Within PBEsol ΔSCF on r2SCAN+rVV10 geometries, a C atom (in a molecule with no bond to the surface; bonded to H and 2 C; one of 2 alike) of intact adsorbed Ni(acac)2 on α-cristobalite SiO2(101) with 4.9 Q³ silanols/nm² (coverage 0.61 per nm²) (remark: not checked against measurements) is found to have a core-level C 1s binding-energy shift (relative to C bonded to H and 2 C in gaseous Ni(acac)2) of 0.48 eV. The Cu(i)–N(O) pair in m-HfO2 (charge 0, on the O site with 4 Hf at 2.14 to 2.25 Å, atom: Hf with 6 O at 2.08 to 2.33 Å, 1 N at 2.17 Å and 1 Cu at 2.56 Å, 2.2 Å from the defect) was studied in HSE06 ΔSCF on r2SCAN geometries (remark: such values missed their lab check, which had only other elements; the frozen core may make Hf's shifts 10 to 20% too large), where its Hf 4f core-level shift relative to the perfect crystal equals -0.50 eV.